Relaxed structures from a DFT study of NH2NH adsorbed on Ru(10-15) precovered with 2.4 Me-amd per nm²

They can include metastable forms and reference structures, such as a clean host or a free molecule. Learned potentials proposed many of the starting structures, and made any amorphous part.

A slab (C16H39N10Ru100), relaxed in rev-vdW-DF2 with the first 50 atoms held:
165
Lattice="14.2115 0 0 -6.4626 11.9131 0 0 0 25" pbc="T T F"
Ru 7.378 0.919 6
Ru 6.086 3.301 6
Ru 4.793 5.684 6
Ru 3.501 8.067 6
Ru 2.208 10.449 6
Ru 0.273 0.148 6.134
Ru -1.02 2.53 6.134
Ru -2.312 4.913 6.134
Ru -3.605 7.296 6.134
Ru -4.897 9.678 6.134
Ru 4.793 1.058 6.803
Ru 3.501 3.441 6.803
Ru 2.208 5.824 6.803
Ru 0.916 8.206 6.803
Ru -0.377 10.589 6.803
Ru 11.899 0.287 6.937
Ru 10.607 2.67 6.937
Ru 9.314 5.053 6.937
Ru 8.022 7.435 6.937
Ru 6.729 9.818 6.937
Ru 2.208 1.198 7.607
Ru 0.916 3.581 7.607
Ru -0.377 5.963 7.607
Ru -1.669 8.346 7.607
Ru -2.962 10.729 7.607
Ru 9.314 0.427 7.741
Ru 8.022 2.81 7.741
Ru 6.729 5.192 7.741
Ru 5.437 7.575 7.741
Ru 4.144 9.957 7.741
Ru -0.377 1.338 8.411
Ru -1.669 3.72 8.411
Ru -2.962 6.103 8.411
Ru -4.254 8.485 8.411
Ru -5.547 10.868 8.411
Ru 6.729 0.567 8.544
Ru 5.437 2.949 8.544
Ru 4.144 5.332 8.544
Ru 2.852 7.714 8.544
Ru 1.559 10.097 8.544
Ru 11.25 1.477 9.214
Ru 9.957 3.86 9.214
Ru 8.665 6.242 9.214
Ru 7.372 8.625 9.214
Ru 6.08 11.008 9.214
Ru 4.144 0.706 9.348
Ru 2.852 3.089 9.348
Ru 1.559 5.471 9.348
Ru 0.267 7.854 9.348
Ru -1.026 10.237 9.348
Ru 7.385 3.999 10.036
Ru 6.083 6.38 10.023
Ru 4.786 8.769 10.013
Ru 3.51 11.164 10.032
Ru 1.566 0.85 10.118
Ru 8.678 1.625 10.053
Ru 0.273 3.235 10.129
Ru -1.013 5.61 10.124
Ru -2.312 7.998 10.119
Ru -3.597 10.381 10.121
Ru 6.064 1.747 10.776
Ru 4.78 4.144 10.781
Ru 3.504 6.523 10.758
Ru 2.199 8.903 10.788
Ru 0.907 11.293 10.764
Ru 13.177 0.97 10.941
Ru 10.575 5.738 10.917
Ru 9.283 8.142 10.922
Ru 8.003 10.515 10.938
Ru 11.884 3.357 10.953
Ru 3.476 1.885 11.644
Ru 2.188 4.259 11.649
Ru 0.899 6.65 11.638
Ru -0.402 9.036 11.638
Ru -1.701 11.412 11.64
Ru 7.99 5.904 11.727
Ru 6.697 8.272 11.726
Ru 5.432 10.627 11.718
Ru 10.542 1.086 11.843
Ru 9.23 3.471 11.844
Ru 0.873 2.032 12.341
Ru -0.38 4.391 12.342
Ru -1.689 6.801 12.338
Ru -3.008 9.184 12.319
Ru -4.297 11.53 12.329
Ru 7.872 1.203 12.489
Ru 6.604 3.589 12.476
Ru 5.361 6.011 12.473
Ru 4.079 8.37 12.474
Ru 2.752 10.736 12.472
Ru 12.629 2.2 13.106
Ru 10.006 6.947 13.094
Ru 8.686 9.348 13.137
Ru 7.493 11.728 13.146
Ru 11.242 4.63 13.168
Ru 1.61 8.571 13.214
Ru 5.408 1.354 13.303
Ru 4.147 3.843 13.312
Ru 2.843 6.179 13.277
Ru 0.27 10.909 13.304
N 10.901 1.452 13.946
N 9.646 3.545 13.936
H 7.923 4.669 14.346
H 4.637 11.324 14.396
C 10.689 2.754 14.479
N -1.701 6.867 14.518
N -2.981 6.208 14.648
C 10.756 0.332 14.89
H 2.996 1.835 14.89
C 8.68 4.085 14.899
H -0.939 6.312 14.932
H 7.838 7.175 14.863
H -1.712 7.834 14.879
N 4.69 0.614 15.096
N 8.03 9.241 15.075
H 9.688 0.218 15.157
N 7.612 11.517 15.206
N 4.35 4.252 15.343
N 2.755 5.937 15.312
H 1.151 7.261 15.328
N -0.066 10.966 15.323
H 2.64 0.182 15.424
H -0.283 1.68 15.406
H 5.966 2.934 15.446
H 8.183 3.255 15.427
C 3.354 1.021 15.531
H 9.142 4.757 15.645
H -3.254 6.122 15.639
C 7.858 7.917 15.674
H 1.719 9.972 15.723
H 11.345 0.471 15.81
C 7.764 10.329 15.809
C -1.167 11.567 15.806
C -0.157 0.795 16.05
C 10.98 2.934 15.959
C 3.606 5.157 15.993
C 5.419 3.614 16.108
C 1.837 6.792 16.054
H 11.946 2.486 16.214
H 11.042 3.998 16.214
H 6.9 7.835 16.22
C 0.771 10.194 16.235
H 8.689 7.655 16.358
H 6.131 4.359 16.511
H 0.313 9.228 16.52
H 0.792 0.924 16.604
H 3.34 1.374 16.579
H 10.204 2.471 16.596
H 2.353 7.61 16.589
H 13.237 0.775 16.793
H 1.222 6.222 16.777
H -2.794 10.741 16.934
H 5.033 3.016 16.954
C -1.776 11.125 17.116
H 1.001 10.754 17.161
C 7.653 10.245 17.314
C 3.776 5.309 17.486
H -1.196 10.334 17.6
H 4.789 5.679 17.713
H 7.88 9.243 17.689
H 6.64 10.519 17.653
H 4.589 0.051 17.823
H -5.861 10.952 17.788
H 3.059 6.008 17.923
H 3.67 4.341 17.998

A slab (C16H39N10Ru100), relaxed in rev-vdW-DF2 with the first 50 atoms held:
165
Lattice="14.2115 0 0 -6.4626 11.9131 0 0 0 25" pbc="T T F"
Ru 7.378 0.919 6
Ru 6.086 3.301 6
Ru 4.793 5.684 6
Ru 3.501 8.067 6
Ru 2.208 10.449 6
Ru 0.273 0.148 6.134
Ru -1.02 2.53 6.134
Ru -2.312 4.913 6.134
Ru -3.605 7.296 6.134
Ru -4.897 9.678 6.134
Ru 4.793 1.058 6.803
Ru 3.501 3.441 6.803
Ru 2.208 5.824 6.803
Ru 0.916 8.206 6.803
Ru -0.377 10.589 6.803
Ru 11.899 0.287 6.937
Ru 10.607 2.67 6.937
Ru 9.314 5.053 6.937
Ru 8.022 7.435 6.937
Ru 6.729 9.818 6.937
Ru 2.208 1.198 7.607
Ru 0.916 3.581 7.607
Ru -0.377 5.963 7.607
Ru -1.669 8.346 7.607
Ru -2.962 10.729 7.607
Ru 9.314 0.427 7.741
Ru 8.022 2.81 7.741
Ru 6.729 5.192 7.741
Ru 5.437 7.575 7.741
Ru 4.144 9.957 7.741
Ru -0.377 1.338 8.411
Ru -1.669 3.72 8.411
Ru -2.962 6.103 8.411
Ru -4.254 8.485 8.411
Ru -5.547 10.868 8.411
Ru 6.729 0.567 8.544
Ru 5.437 2.949 8.544
Ru 4.144 5.332 8.544
Ru 2.852 7.714 8.544
Ru 1.559 10.097 8.544
Ru 11.25 1.477 9.214
Ru 9.957 3.86 9.214
Ru 8.665 6.242 9.214
Ru 7.372 8.625 9.214
Ru 6.08 11.008 9.214
Ru 4.144 0.706 9.348
Ru 2.852 3.089 9.348
Ru 1.559 5.471 9.348
Ru 0.267 7.854 9.348
Ru -1.026 10.237 9.348
Ru 7.385 3.999 10.036
Ru 6.083 6.38 10.023
Ru 4.786 8.769 10.013
Ru 3.509 11.164 10.032
Ru 1.566 0.85 10.118
Ru 8.678 1.624 10.053
Ru 0.273 3.235 10.129
Ru -1.013 5.611 10.124
Ru -2.312 7.998 10.119
Ru -3.597 10.381 10.121
Ru 6.064 1.748 10.776
Ru 4.78 4.145 10.781
Ru 3.504 6.523 10.758
Ru 2.199 8.903 10.788
Ru 0.907 11.293 10.764
Ru 13.177 0.97 10.941
Ru 10.575 5.738 10.917
Ru 9.283 8.142 10.922
Ru 8.002 10.515 10.938
Ru 11.884 3.357 10.953
Ru 3.476 1.885 11.644
Ru 2.188 4.259 11.649
Ru 0.899 6.65 11.638
Ru -0.402 9.036 11.639
Ru -1.701 11.412 11.64
Ru 7.99 5.904 11.727
Ru 6.697 8.272 11.726
Ru 5.432 10.627 11.718
Ru 10.542 1.086 11.843
Ru 9.23 3.471 11.844
Ru 0.873 2.032 12.341
Ru -0.38 4.391 12.342
Ru -1.689 6.801 12.338
Ru -3.008 9.184 12.318
Ru -4.298 11.53 12.329
Ru 7.872 1.202 12.489
Ru 6.604 3.589 12.476
Ru 5.36 6.011 12.473
Ru 4.079 8.37 12.474
Ru 2.752 10.736 12.473
Ru 12.629 2.2 13.106
Ru 10.006 6.947 13.094
Ru 8.686 9.348 13.137
Ru 7.492 11.729 13.146
Ru 11.242 4.63 13.168
Ru 1.61 8.571 13.214
Ru 5.409 1.355 13.303
Ru 4.147 3.843 13.312
Ru 2.843 6.179 13.277
Ru 0.269 10.909 13.304
N 10.9 1.453 13.946
N 9.645 3.545 13.936
H 7.919 4.667 14.345
H 4.636 11.324 14.395
C 10.687 2.754 14.479
N -1.701 6.866 14.519
N -2.982 6.208 14.648
C 10.755 0.333 14.89
H 2.997 1.841 14.889
C 8.677 4.084 14.899
H -0.94 6.31 14.932
H 7.841 7.178 14.867
H -1.711 7.833 14.88
N 4.686 0.613 15.094
N 8.033 9.244 15.077
H 9.687 0.218 15.157
N 7.61 11.52 15.205
N 4.347 4.249 15.344
N 2.749 5.932 15.311
H 1.142 7.251 15.325
N -0.073 10.963 15.323
H 2.633 0.187 15.41
H -0.296 1.681 15.404
H 5.961 2.929 15.447
H 8.182 3.253 15.427
C 3.35 1.022 15.526
H 9.137 4.757 15.644
H -3.256 6.122 15.639
C 7.863 7.921 15.678
H 1.711 9.97 15.731
H 11.344 0.471 15.81
C 7.766 10.333 15.81
C -1.177 11.563 15.802
C -0.163 0.798 16.048
C 10.977 2.934 15.96
C 3.598 5.15 15.993
C 5.415 3.611 16.11
C 1.824 6.78 16.053
H 11.943 2.488 16.215
H 11.037 3.998 16.215
H 6.906 7.839 16.226
C 0.76 10.187 16.237
H 8.696 7.66 16.36
H 6.127 4.355 16.512
H 0.301 9.219 16.513
H 0.787 0.934 16.599
H 3.333 1.368 16.577
H 10.201 2.471 16.596
H 2.333 7.596 16.596
H 13.233 0.775 16.793
H 1.207 6.202 16.769
H -2.813 10.738 16.916
H 5.028 3.013 16.955
C -1.794 11.113 17.106
H 0.981 10.744 17.167
C 7.657 10.249 17.314
C 3.758 5.293 17.489
H -1.222 10.314 17.585
H 4.776 5.644 17.726
H 7.893 9.25 17.691
H 6.642 10.516 17.655
H 4.575 0.034 17.82
H -5.862 10.964 17.786
H 3.05 6.002 17.923
H 3.631 4.323 17.995
